Formula  Symmetry  Theory  Result
W3NbMo2Ru3Ni3  P-1  r2SCAN  average nearest-neighbor distance around Nb (CN = 12) 2.721 Å
monoclinic TaNbPt10  C2/m, No. 12  r2SCAN  average nearest-neighbor distance around Nb (CN = 12) 2.775 Å; average nearest-neighbor distance around Ta (CN = 12) 2.773 Å
orthorhombic TiNbAl2  Pmn21, No. 31  r2SCAN  average nearest-neighbor distance around Nb (CN = 12) 2.869 Å
monoclinic Ta2NbRu6Pt3  C2/m, No. 12  r2SCAN  average nearest-neighbor distance around Nb (CN = 12) 2.754 Å; average nearest-neighbor distance around Ta (CN = 12) 2.753 Å
TiNbNi8Ga2  P-1  r2SCAN  average nearest-neighbor distance around Nb (CN = 12) 2.579 Å